Computed values

* a-Si$_{0.8}$Zr$_{0.2}$O$_2$/Si interface: DFT-r2SCAN (remark: a learned potential made the glass; this method failed its lab check) mass density of the insulator 2.627 g/cm³, ε$_{inf}$ (insulator) 2.398
* film of ScIr$_2$ on AlGaN$_2$(000$\bar{1}$): r2SCAN with HSE06 band edges (remark: this method failed its lab check) barrier height Φ$_{Bn}$ 0.04 eV, barrier height Φ$_{Bp}$ 4.14 eV
* amorphous SiO2/largely crystalline HfO2 with an oxide layer of 50% Ca and 50% Mg, at 10.9×10¹⁴ cations/cm²: r2SCAN with HSE06's opening (remark: a learned potential made the glass; this method failed its lab check) calculated energy gap of the slab 4.802 eV
* film of TiSb$_2$ on Si(111): DFT-r2SCAN areal energy density of the interface 1.09 J/m²
* cubic CaTe(100) on cubic ScNiSb(110): r2SCAN+rVV10 with HSE06 band edges valence band step from ScNiSb to CaTe -1.35 eV, conduction band step from ScNiSb to CaTe 0.32 eV
* rhombohedral NaScO$_2$(10$\bar{1}$4) covered by rhombohedral Sb(0001): r2SCAN+rVV10 (remark: this method failed a lab check: work of separation) work of separation (WoS) 0.31 J/m²
* orthorhombic ZnSb(010) covered by cubic NbFeSb(110): r2SCAN+rVV10 work of separation (WoS) 2.02 J/m², closest atomic contact across the interface 2.38 angstrom, interface dipole -0.21 eV
* P63/mmc Co(0001) on Fm-3m MgO(100): r2SCAN+rVV10 with HSE06 band edges (remark: this method failed a lab check: a barrier's change between two metals on one substrate) barrier height Φ$_{Bn}$ 3.56 eV, barrier height Φ$_{Bp}$ 3.13 eV
* hexagonal MoS$_2$(0001) covered by hexagonal MoN(11$\bar{2}$0): r2SCAN+rVV10 (remark: this method failed a lab check: work of separation) work of separation (WoS) 1.35 J/m²
* hexagonal MgB$_2$(0001) covered by tetragonal TiH$_2$(101): r2SCAN+rVV10 work of separation (WoS) 4.89 J/m², closest atomic contact across the interface 2.16 angstrom, contact potential across the interface -1.79 eV
* cubic ZrO$_2$(110) on HfO$_2$(011) [Pbca]: r2SCAN+rVV10 with HSE06 band edges valence band step from HfO$_2$ to ZrO$_2$ 0.70 eV, conduction band step from HfO$_2$ to ZrO$_2$ -0.32 eV
* Pt(110)/1L-MoSi$_2$N$_4$: r2SCAN+rVV10 with HSE06 band edges (remark: this method failed a lab check: a barrier's change between two contacts, against spectra) barrier height Φ$_{Bn}$ 0.442 eV, barrier height Φ$_{Bp}$ 1.935 eV
* film of Ni$_2$Si on Si(100), with Be segregated at the interface: r2SCAN with HSE06 band edges (remark: this method failed its lab check) barrier height Φ$_{Bn}$ 0.58 eV, barrier height Φ$_{Bp}$ 0.54 eV
* a-CaMgO$_2$/GaN interface: dielectric-dependent PBE0 (remark: a learned potential made the glass) calculated band-gap energy of the gate insulator 5.275 eV
* R-3c LaAlO3(10-14), distorted by relaxation, on Fm-3m Al(110): r2SCAN+rVV10 (remark: this method missed its lab check) out-of-plane static dielectric constant of the film 25.4
* Ta$_3$Y/a-HfO$_2$ interface: r2SCAN with HSE06 band edges (remark: a learned potential made the glass; doubtful) barrier height Φ$_{Bp}$ 4.50 eV
* P4/nmm Ba2OTe(001) on P63/mmc MoTe2(0001): r2SCAN+rVV10 with HSE06 band edges valence band step from MoTe$_2$ to Ba$_2$OTe 0.24 eV, conduction band step from MoTe$_2$ to Ba$_2$OTe 1.45 eV
* Pnma Ni3B(001) on Pmn21 Cu2CdSiS4(110): r2SCAN+rVV10 (remark: this method failed a lab check: work of separation) work of separation (WoS) 1.84 J/m²
* film of Ta$_3$B$_4$ on Ge(110): DFT-r2SCAN areal energy density of the interface 1.62 J/m²
* hexagonal GaS(0001) covered by cubic ZnTe(110): r2SCAN+rVV10 work of separation (WoS) 0.17 J/m², closest atomic contact across the interface 3.72 angstrom, interface dipole 0.03 eV
* tetragonal CuAl$_2$(110) on top of tetragonal FeF$_2$(101): r2SCAN+rVV10 with HSE06 band edges (remark: this method failed a lab check: a barrier's change between two metals on one substrate) barrier height Φ$_{Bn}$ 2.01 eV, barrier height Φ$_{Bp}$ 1.70 eV
* Cd(0001) on C(111) (diamond structure): r2SCAN+rVV10 (remark: this method failed its lab check) interfacial cleavage energy 0.54 J/m², W$_{adh}$ (upper limit 2 × metal surface energy) 0.54 J/m², contact angle (CA) 81 °
* tetragonal HfO$_2$(001) on tetragonal AgTaF$_6$(001): r2SCAN+rVV10 with HSE06 band edges valence band step from AgTaF$_6$ to HfO$_2$ 0.09 eV, conduction band step from AgTaF$_6$ to HfO$_2$ 1.19 eV
* crystalline Ta$_3$TiN$_4$/a-ZrO$_2$ interface, with 2 O/nm² at the interface: r2SCAN with HSE06 band edges (remark: a learned potential made the glass; doubtful) barrier height Φ$_{Bp}$ 4.087 eV